Li3TaSe4 (P-43m), (100) surface | r2SCAN+rVV10 (remark: may be polar) | surface energy 0.53 J/m²
La7Hf(100) surface (Fm-3m, cubic) | DFT-LDA | surface energy 0.90 J/m²
LiMg6Ni(103) surface (I4/mmm, tetragonal), ISPIN = 1 | r2SCAN meta-GGA | surface energy 0.89 J/m²
BaSrAs2(10-10) surface (P-62m, hexagonal) | r2SCAN meta-GGA | surface energy 0.78 J/m²
CuAu2TaTe4 (P-42m), (001) surface | r2SCAN+rVV10 | surface energy 0.51 J/m²
ScZrCu2As3(001) surface (P21/m, monoclinic) | r2SCAN meta-GGA | surface energy 0.62 J/m²
Ba8Ga3(11-1) surface (C2/m, monoclinic) | r2SCAN+rVV10 | surface energy 0.49 J/m²
K2Nb3Se6(0001) surface (P63/mcm, hexagonal) | r2SCAN meta-GGA | surface energy 0.35 J/m²
Pb8RhTi15O39F(001) surface (Cm, monoclinic) | r2SCAN meta-GGA | surface energy 0.81 J/m²
Sr3P2O(11-20) surface (R-3c, rhombohedral) | r2SCAN meta-GGA | surface energy 0.64 J/m²
CsCu3O2 (P-3m1), (0001) surface, another cut | r2SCAN+rVV10 (remark: may be polar) | surface energy 0.75 J/m²
LaMgGe (P4/nmm), (001) surface | r2SCAN meta-GGA | surface energy 0.83 J/m²
Cu2Be3O5(103) surface (I-4m2, tetragonal) | r2SCAN+U (remark: may be polar) | surface energy 1.44 J/m²
Sc4P3 (I-43d), (211) surface | r2SCAN meta-GGA | surface energy 1.36 J/m²
MnAs2O6(10-12) surface (P-31m, trigonal) | r2SCAN+U | surface energy 0.90 J/m²
Zr37N38(01-12) surface (R-3, rhombohedral) | r2SCAN meta-GGA | surface energy 2.41 J/m²
Mn2Fe7Si3(-111) surface (P-1, triclinic) | r2SCAN meta-GGA | surface energy 1.88 J/m²
ZrIr(211) surface (Pnma, orthorhombic) | r2SCAN meta-GGA | surface energy 1.93 J/m²
Ca3CuAsSe2(20-23) surface (P63/mmc, hexagonal) | r2SCAN+rVV10 (remark: may be polar) | surface energy 1.12 J/m²
beta-NbPd3 (Pmmn), (021) surface | r2SCAN meta-GGA | surface energy 2.15 J/m²
Sr2CoTaO6(10-12) surface (P-62c, hexagonal), ISPIN = 1 | r2SCAN meta-GGA | surface energy 1.86 J/m²
CoGaGe(100) surface (Pnma, orthorhombic), ISPIN = 1 | r2SCAN meta-GGA | surface energy 1.02 J/m²
HgAl2SiO6(110) surface (C2, monoclinic) | r2SCAN meta-GGA | surface energy 0.90 J/m²
Ti2ReN4(100) surface (P4/nmm, tetragonal) | DFT (PBEsol) | surface energy 1.30 J/m²
Cd3AsTe2(001) surface (Cmc21, orthorhombic) | r2SCAN+rVV10 | surface energy 0.24 J/m²
TaNb (Cmmm), (001) surface | r2SCAN meta-GGA | surface energy 2.40 J/m²
La2NiP(111) surface (Cmcm, orthorhombic), ISPIN = 1 | DFT-LDA | surface energy 0.86 J/m²
fluorite-type CuAl2 (Fm-3m), (111) surface | r2SCAN meta-GGA | surface energy 1.42 J/m²
Y3ZrTiSn3 (P-6c2), (10-10) surface | r2SCAN meta-GGA | surface energy 1.19 J/m²
Ti2TaO2N3 (Cmcm), (110) surface | r2SCAN meta-GGA | surface energy 1.02 J/m²
Al7Cr3Te14(0001) surface (R-3, rhombohedral) | r2SCAN+rVV10 | surface energy 0.12 J/m²
AuRuTe4(10-1) surface (P2/m, monoclinic) | r2SCAN+rVV10 | surface energy 0.70 J/m²